Simulation summary

compound; case; theory; remark; result
indium gallium oxide (amorphous, 1 In per 5 Ga); "O atom (bonded to 1 In and 2 Ga; 3.68 Å from the defect) at an O vacancy (charge +2; the missing O was bonded to 3 Ga; nearest metals Ga at 2.1 Å, Ga at 2.3 Å, Ga at 2.7 Å, Ga at 2.7 Å and Ga at 3.8 Å)"; r²SCAN; "such values missed their lab check; a learned potential made the glass"; "C_Q(¹⁷O) -4.41 MHz; η (EFG) 0.59"
Hf(NMe2)4 adsorbed on bare amorphous HfO2; coverage 0.84 per nm², intact; rev-vdW-DF2//r2SCAN+rVV10; "not checked against measurements; one small patch, and a learned potential made the glass"; ΔE_ads (negative means binding) -3.23 eV